First-principles data

Calculations on a surface Zn atom (bonded to 3 O, and to Cl of the adsorbate; 0.2 Å below the adsorbate-free surface's top heavy atom) beside the adsorbed product of the step Si2Cl6 → SiCl3* + SiCl3* (SiCl3 = trichlorosilyl) on clean (10-10) surface of wurtzite ZnO (coverage 0.75 per nm²) with r2SCAN+rVV10 (remark: the product may have lower forms) yield a shortest Zn-O bond distance of 1.88 angstrom, a longest Zn-O bond distance of 1.96 angstrom and a Zn–Cl bond length to the adsorbate of 2.56 angstrom.